Calculated properties

1. HfO₂(1̄11) (monoclinic, hydroxylated, terminal OH 2.3/nm², bridging OH 2.3/nm²), band of the skeletal bend at Mo bonded to three Cl and three O (mixed with the skeletal bend at Hf bonded to Cl and six O; one mode per cell) at the reacting site after the step O-H* + MoOCl4 → O-MoOCl3* + HCl, lateral cell size 1.3 nm²: PBEsol (remark: such values missed their lab check in r2SCAN+rVV10; other bonds also changed, which the equation doesn't show; the product may have lower forms) harmonic wavenumber 360 cm-1